Relaxed structures from a DFT study of N on O's site near the interface of amorphous HfO2 on amorphous InGa3Zn2O8

They can include metastable forms and reference structures, such as a clean host or a free molecule. Learned potentials proposed many of the starting structures, and made any amorphous part.

A periodic cell (Ga60Hf80In20NO319Zn40, charge +4, net moment 1 μB), relaxed in HSE06:
520
Lattice="11 11 0 -11 11 0 0 0 25.96" pbc="T T T"
O -4.701 8.367 0.004
Ga 0.851 4.804 0.224
Ga 0.863 15.841 0.183
O 0.631 1.322 0.394
O 0.626 12.316 0.393
Ga -9.191 9.343 0.55
Ga 1.826 9.313 0.576
O 4.528 5.711 0.687
O -6.71 10.981 0.651
O 4.313 10.984 0.655
O 4.507 16.733 0.712
O 0.601 18.976 0.729
O 0.587 7.983 0.802
O 3.493 8.442 0.887
O -7.541 8.458 0.902
O -0.749 16.831 0.918
O -0.729 5.803 0.969
Zn -6.241 12.874 1.015
Zn 4.754 12.899 0.994
In -1.279 2.441 1.104
In -1.266 13.43 1.1
O -3.31 9.951 1.328
O 7.686 9.96 1.26
O 1.846 5.493 1.681
O -3.812 5.864 1.715
Zn -3.722 11.844 1.714
Zn 7.266 11.849 1.677
O 1.818 16.497 1.669
O -3.796 16.866 1.664
Zn -3.917 7.962 1.799
Zn 7.099 7.966 1.77
In 9.758 9.849 1.825
In -1.23 9.82 1.855
O -10.013 10.337 1.922
O 1.024 10.336 1.94
Ga -6.507 9.776 2.092
Ga 4.513 9.783 2.095
Ga -9.611 12.296 2.136
Ga 1.395 12.283 2.135
O -4.779 13.619 2.143
O 6.207 13.631 2.137
Zn -5.264 15.578 2.084
Zn 5.709 15.592 2.106
O -7.855 13.024 2.194
O 3.144 13.025 2.177
Ga 0.492 17.775 2.237
Ga 0.526 6.759 2.281
O -1.943 7.79 2.337
O -1.928 18.83 2.307
O 0.583 3.041 2.38
In 3.477 6.777 2.429
O 0.586 14.022 2.383
In 3.444 17.781 2.442
Ga -2.098 5.6 2.548
O -1.664 11.86 2.477
O 9.307 11.869 2.469
O -2.113 14.714 2.547
Ga -2.101 16.593 2.509
O -2.119 3.719 2.555
Zn 2.651 3.846 2.709
Zn 2.628 14.844 2.704
O 5.235 8.091 2.841
O -5.79 8.083 2.856
O -5.25 11.058 2.994
O 5.778 11.066 2.983
O 1.733 7.858 3.14
O 1.685 18.856 3.131
O 4.25 4.953 3.362
O -7.695 10.17 3.444
O 4.217 15.947 3.371
O 3.344 10.177 3.465
O -0.421 16.789 3.521
O -0.397 5.791 3.564
Zn -3.451 13.855 3.633
Zn 7.533 13.87 3.629
Ga -9.527 9.662 3.714
Ga 1.514 9.661 3.726
Zn -6.983 11.997 3.719
Zn 4.053 12.023 3.7
Ga 0.192 4.074 3.889
Ga 0.169 15.078 3.865
O -0.722 9.66 4.006
O -0.727 20.682 3.987
O -9.847 11.771 4.058
O 1.164 11.755 4.059
O -2.84 17.107 4.233
O -2.811 6.072 4.298
In -1.958 7.973 4.492
Ga -4.26 10.668 4.469
Ga 6.743 10.692 4.481
In -0.92 11.815 4.503
In 10.07 11.825 4.499
In -1.961 18.997 4.462
O 1.928 4.281 4.565
O 1.894 15.295 4.566
Ga -5.568 7.9 4.704
Ga 5.428 7.929 4.697
O -3.911 8.904 4.671
O 7.085 8.926 4.678
O 3.469 6.944 4.885
O -2.986 12.001 4.927
O 8.008 12.025 4.936
O 3.466 17.946 4.884
O -0.733 2.986 5.041
O -0.735 13.981 5.028
O -4.405 14.61 5.08
O 6.592 14.608 5.094
Ga 3.473 5.106 5.156
Ga 3.445 16.102 5.156
O -7.316 12.935 5.306
O 3.683 12.994 5.261
Ga -3.803 16.252 5.49
Ga -3.791 5.23 5.557
O 1.602 9.338 5.587
O 1.597 20.351 5.572
O -5.103 6.482 5.732
O 5.882 6.488 5.696
O -5.106 11.259 5.992
O 5.862 11.286 5.982
In -9.122 12.268 6.019
In 1.893 12.291 5.98
Ga 2.749 8.063 6.126
Zn -5.946 13.94 6.148
Ga 2.768 19.098 6.111
Zn 5.053 13.949 6.162
O -6.424 8.749 6.33
O 4.559 8.746 6.341
O -1.286 18.951 6.425
O -1.292 7.942 6.463
O -0.209 0.374 6.558
Zn -0.024 9.382 6.647
O -0.203 11.377 6.56
Zn 0 20.371 6.675
Ga -0.557 3.443 6.804
O 4.089 4.575 6.836
Ga -3.545 12.142 6.753
Ga 7.428 12.185 6.757
Ga -0.524 14.447 6.783
O 4.058 15.58 6.84
Ga -6.266 10.433 7.112
Ga 4.719 10.438 7.109
O -3.069 16.278 7.205
O 1.046 2.68 7.319
O -0.481 5.182 7.327
O -3.08 5.252 7.288
O 1.066 13.675 7.304
O -0.454 16.194 7.28
Zn -5.316 7.314 7.413
Zn 5.644 7.284 7.389
O -7.983 11.033 7.402
O 3.01 11.087 7.381
O -1.893 13.372 7.541
O -1.93 2.39 7.574
Ga -1.887 6.657 7.628
O -4.678 13.37 7.559
O 6.303 13.393 7.585
Ga -1.87 17.661 7.581
O 2.03 7.46 7.707
O 2.065 18.529 7.713
O -2.687 10.84 7.819
O 8.277 10.833 7.771
O 7.363 7.708 8.247
Ga -1.073 11.714 8.223
Ga 9.889 11.708 8.188
Zn 0.94 16.999 8.207
Zn 0.921 5.929 8.279
O -3.602 7.719 8.285
In -3.288 14.68 8.549
O -5.246 10.451 8.63
O 5.74 10.479 8.627
In -3.322 3.676 8.69
O 0.361 9.907 8.674
Ga 4.253 15.761 8.75
O 0.409 20.859 8.661
Ga 4.202 4.735 8.769
Ga 7.417 9.496 8.831
O 4.552 6.683 8.888
O -6.433 6.762 8.903
Ga -3.56 9.505 8.861
Ga -8.806 10.404 8.922
Ga 2.171 10.408 8.873
Zn 1.902 13.679 8.948
Zn 1.765 2.716 9.022
O -0.84 6.953 9.24
Zn -5.526 12.616 9.179
Zn 5.463 12.609 9.213
O -7.226 13.965 9.173
O 3.828 13.973 9.203
O -0.8 17.993 9.168
Ga 2.839 7.449 9.431
Ga 2.863 18.49 9.441
O 3.437 9.234 9.515
O 2.372 5.535 9.616
O -4.926 15.683 9.642
O 6.02 15.738 9.604
O 2.404 16.567 9.551
O -7.569 9.267 9.702
Ga -0.295 8.723 9.982
O -9.081 11.847 9.975
O 1.949 11.832 9.983
O 9.9 12.068 10.02
Ga -0.305 19.753 9.984
O -2.043 9.425 10.128
O 8.91 9.398 10.083
O -1.055 12.188 10.077
O 7.164 13.139 10.107
O -3.805 13.156 10.07
In -4.683 6.745 10.219
In 6.344 6.745 10.154
O -2.08 15.302 10.197
O -2.164 4.244 10.477
O -4.556 8.943 10.522
O 6.378 8.913 10.488
O 1.326 7.911 10.589
Ga 4.81 9.968 10.63
Ga -1.447 16.967 10.623
O 1.311 18.847 10.611
Ga -1.473 5.945 10.725
Ga -6.112 10.008 10.702
O 1.273 14.27 10.694
O 1.166 3.221 10.785
O -6.184 11.825 10.777
O 4.804 11.783 10.823
Ga 8.314 12.029 11.003
Zn 0.457 0.482 11.144
Zn 0.504 11.39 11.142
Ga -2.636 12.246 11.107
In -7.729 13.082 11.207
In 3.291 13.082 11.249
O -2.835 17.955 11.183
O -2.867 6.959 11.265
Zn -3.886 14.755 11.265
Ga 1.881 15.998 11.296
Ga 1.865 4.892 11.406
Ga -3.011 8.904 11.646
Ga 7.919 8.904 11.639
Zn 7.233 14.558 11.593
O -0.031 5.38 11.693
In -0.55 14.173 11.658
O -0.049 16.348 11.657
O 3.549 4.075 11.784
O 3.459 15.091 11.811
O 0.012 20.612 11.821
O 5.194 6.64 11.886
O -5.923 6.745 11.931
O 0.029 9.617 11.887
In -0.723 3.212 12.04
O 7.753 10.758 12.2
O -3.205 10.959 12.242
O 4.342 9.385 12.306
O -2.46 13.709 12.414
Ga 1.087 8.078 12.482
O -6.267 9.622 12.494
O 8.328 13.167 12.518
Ga 1.066 19.075 12.486
Ga 4.804 5.07 12.612
Ga 4.735 16.099 12.557
O -0.118 1.306 12.814
O 2.064 6.38 12.813
O -0.108 12.277 12.77
O 2.022 17.29 12.806
O -8.299 11.977 12.868
O 2.683 12.044 12.943
O -4.722 15.002 13.031
O 6.208 15.154 13.033
Zn 5.588 8.154 13.105
Zn -5.29 8.131 13.22
O 7.479 8.39 13.332
O 1.127 3.706 13.384
O -0.461 7.439 13.401
O -3.399 8.605 13.393
Zn 10.223 10.372 13.423
Zn -7.643 10.282 13.537
Zn -0.674 10.483 13.488
O 0.729 14.631 13.464
O -0.394 18.481 13.54
Zn 3.352 10.291 13.58
O -1.927 16.295 13.689
O -1.393 4.29 13.788
Hf 0.206 5.549 13.875
Hf 0.159 16.538 13.865
O 2.158 19.63 13.951
Hf 1.456 1.899 14.097
O 2.009 8.681 14.064
Hf 7.442 11.864 14.073
Hf -3.718 11.373 14.191
Hf 1.379 12.867 14.191
Zn -2.32 18.263 14.233
O 4.188 5.268 14.346
Hf -3.061 14.829 14.302
O 4.212 16.202 14.395
Zn -2.037 7.694 14.494
Hf 3.151 17.927 14.639
Hf 3.12 6.987 14.682
O 5.754 13.021 14.734
O 8.841 10.664 14.774
O 4.893 7.94 14.91
O -2.037 10.564 14.871
O -5.4 12.728 14.882
O -6.048 7.8 14.986
O -10.592 10.689 14.969
O 0.538 11.059 15.113
O -2.657 12.963 15.07
Hf 5.661 15.005 15.095
O 6.094 10.59 15.239
O -4.879 10.283 15.347
O 8.553 13.15 15.326
O -8.056 13.711 15.297
Hf -6.199 14.591 15.291
O 1.598 16.793 15.319
O 1.638 5.739 15.351
O -7.91 10.631 15.442
O 3.281 10.549 15.506
O 3.008 13.342 15.457
O -0.927 5.954 15.639
O -3.762 5.048 15.687
O -4.345 15.553 15.706
Hf -1.909 4.136 15.783
O 0.586 1.948 15.924
O -0.583 16.159 15.942
O 0.366 13.431 16.006
Hf 9.941 11.799 16.122
Hf 4.652 11.893 16.088
N -1.723 15.479 16.089
O -3.116 18.554 16.106
Hf 1.504 20.48 16.115
O -2.968 7.846 16.154
Hf 1.534 9.511 16.169
Hf -1.144 12.023 16.155
Hf 6.139 8.806 16.346
Hf -6.316 11.442 16.359
Hf -4.81 8.576 16.5
O 2.699 7.748 16.595
O 2.656 18.654 16.574
O -0.096 18.98 16.572
O -0.013 8.146 16.725
O -0.039 4.039 16.98
Hf 0.631 6.183 17.06
O 5.33 14.849 17.079
Hf 0.899 17.348 17.145
Hf 1.962 2.98 17.173
Hf 2.007 13.808 17.184
O -6.588 14.712 17.156
O -2.114 15.42 17.328
O 5.455 7.115 17.496
O 10.155 10.298 17.487
O -0.993 10.453 17.472
Hf -4.078 16.712 17.501
O -6.23 9.682 17.592
O 5.979 12.119 17.608
O -2.544 4.19 17.724
O -5.542 7.082 17.671
O -4.939 12.142 17.689
O -7.568 12.488 17.737
Hf -1.874 19.407 17.651
Hf -1.869 8.504 17.783
O 7.498 9.597 17.767
O -1.448 1.751 17.905
Hf -4.112 5.497 17.885
O 4.941 9.619 17.866
O -8.932 9.973 17.909
O 2.074 10.16 17.891
O 3.531 12.707 17.901
O 2.014 15.653 17.923
O 2.078 4.861 18.024
O -3.618 9.561 18.02
O -1.545 12.868 17.955
Hf -7.353 8.032 18.442
Hf 3.683 7.994 18.434
O 0.988 12.789 18.605
O -2.724 17.763 18.603
O 1.114 1.862 18.661
O -2.765 6.797 18.677
Hf 5.318 13.722 18.848
Hf -5.727 13.755 18.777
O -4.664 15.472 18.825
O -0.176 16.589 18.785
Hf -0.879 3.576 18.872
O -0.273 5.74 18.888
O 1.656 18.404 18.924
O 1.668 7.515 19.014
Hf -0.79 14.527 18.964
Hf 6.421 10.836 19.181
Hf -8.355 11.437 19.325
Hf -0.869 11.378 19.268
Hf 10.075 11.357 19.261
Hf -4.472 10.979 19.367
Hf 2.713 11.403 19.394
O -0.853 19.292 19.443
O -0.867 8.452 19.549
O 6.131 15.616 19.481
O 3.772 17.297 19.623
O 3.837 6.361 19.693
O 6.956 12.984 19.81
Hf 1.724 5.618 19.916
O -4.045 13 19.901
O -7.621 9.338 20.031
O 8.37 10.665 20.035
O -6.372 11.905 19.97
O 4.671 11.85 19.983
O -2.165 15.391 20.021
Hf 1.786 16.531 19.965
O 3.282 9.389 20.068
O -2.116 4.447 20.238
O -10.208 10.706 20.156
O -2.555 10.77 20.169
O 0.8 10.759 20.231
Hf -1.556 17.381 20.336
O 0.686 3.913 20.356
Hf -1.551 6.427 20.448
O 4.18 14.372 20.432
O -6.66 14.46 20.432
O 0.75 14.826 20.369
O -1.109 2.001 20.468
O -1.089 13.033 20.496
Hf 0.89 19.701 20.51
Hf 0.945 8.732 20.558
O 6.155 9.672 20.915
O -4.808 9.755 20.998
O -8.611 12.611 21.118
O 2.391 12.559 21.142
Hf 4.738 16.256 21.202
O 0.397 17.689 21.198
Hf 4.581 5.322 21.331
O 0.381 6.779 21.272
O -2.925 7.645 21.322
Hf -3.363 14.23 21.311
Hf 7.612 14.225 21.273
O -2.888 18.598 21.263
Hf 0.574 2.28 21.533
Hf 0.583 13.187 21.606
O 2.565 5.529 21.775
Hf 8.108 9.541 21.774
O -4.425 15.898 21.764
O 2.649 16.533 21.766
Hf -6.599 9.017 21.871
Hf 4.369 9.026 21.881
Hf -2.832 9.57 21.861
O -0.705 20.406 21.856
O -4.365 4.869 21.988
O -5.714 7.144 21.96
O 5.276 7.158 22.029
O -0.686 9.433 21.978
Hf -6.779 12.981 22.012
Hf 4.221 12.985 22.046
O 2.299 8.385 22.143
O 2.271 19.382 22.064
O -1.936 16.483 22.288
O -1.873 5.658 22.446
O -6.774 10.945 22.511
O 4.226 10.934 22.525
O 6.223 13.119 22.495
O -4.777 13.169 22.528
O -2.321 2.795 22.938
Hf -3.75 6.633 22.945
O -6.81 14.945 22.929
O 4.248 14.953 22.904
Hf -3.762 17.594 22.864
O -2.31 13.764 22.966
O 0.458 3.432 23.145
Hf 1.602 6.734 23.121
O 0.473 14.424 23.145
Hf 1.648 17.729 23.081
O 0.438 0.892 23.214
O 0.463 11.887 23.271
O 7.245 8.611 23.442
O 8.693 10.675 23.43
O -3.768 8.66 23.502
O -2.285 10.701 23.531
Hf -0.328 21.109 23.698
Hf -0.3 10.108 23.805
Hf -1.357 4.354 23.884
Hf -1.366 15.367 23.884
O 0.317 19.163 23.905
O 0.329 8.162 23.997
O -6.725 8.898 23.993
O 4.299 8.905 24.012
O -7.837 12.684 24.015
O 3.17 12.685 24.025
O 5.823 5.913 24.409
O 3.127 6.335 24.38
Hf -3.902 13.169 24.429
Hf 7.097 13.19 24.405
O 3.11 17.356 24.392
O 0.309 5.753 24.534
O -5.203 5.955 24.457
O 0.317 16.759 24.48
Hf -7.075 10.841 24.556
Hf 3.926 10.834 24.572
O -2.429 17.417 24.57
Hf 1.259 2.146 24.671
O -2.496 6.514 24.709
O -4.916 11.271 24.673
O 6.09 11.267 24.656
Hf 1.275 13.179 24.699
Hf 4.124 4.443 24.838
Hf 4.151 15.479 24.8
O -9.075 10.27 24.946
O 1.932 10.249 24.974
O -2.986 3.911 25.058
Hf 7.506 9.912 25.106
O -2.975 14.888 25.071
Hf -3.49 9.931 25.168
Hf 4.671 7.421 25.328
Hf -0.81 7.316 25.436
Hf -6.355 7.449 25.364
O -5.593 13.969 25.409
O 5.408 13.982 25.389
Hf -0.801 18.337 25.366
O -0.339 3.466 25.534
O 2.316 3.786 25.492
O -0.328 14.482 25.535
O 2.335 14.818 25.471
O -1.385 20.373 25.471
O -1.377 9.373 25.555
Zn -3.787 5.476 25.816
Zn -3.769 16.485 25.766
O 6.357 8.309 25.908
O -2.789 12.256 25.899
O 8.215 12.278 25.863
